Computed values

PET-MAD-S 1.6 (machine-learned potential) run on In3As2Sb (P3m1) (remark: without LO-TO splitting) finished: maximum zone-center phonon frequency (no LO-TO splitting) = 211 cm^-1
PBEsol run on HfZrTi2O8 (C222) finished: wavenumber of the lowest-lying optical phonon at the Brillouin zone centre (negative if imaginary) = -119.3 cm^-1, mean electronic dielectric constant ε∞ = 5.507, direction-averaged n(0) = 2.347
PBE run on Al5As3Sb2 (C2) finished: average Al-site bond length (4 nearest neighbors) = 2.570 Å
PBE+D3(BJ) run on NbSTe (P-6m2) finished: density of states at the Fermi energy = 1.386 states/eV per atom
PET-OMat-S (machine-learned potential) run on LiFeS2 (C2/m), +3% biaxial strain in the (001) plane, other dimensions held finished: E_strain = 17.93 meV atom⁻¹, ⟨σ∥⟩ (tension positive) = 6.165 GPa
PBEsol run on beta-Sn (I4_1/amd), -1% biaxial strain in the (001) plane finished: computed band-gap energy = 0.0 eV [measured: unstrained Sn (I41/amd): band gap = 0 eV (a metal, no gap)]
LDA run on KCdSb (P4/nmm), -3% biaxial strain in the (001) plane, other dimensions held finished: E_strain = 13.79 meV atom⁻¹, ⟨σ∥⟩ (tension positive) = -2.622 GPa
PBE run on Ru2Ni3Sn2 (Pnma) finished: volume per atom = 15 Å³/atom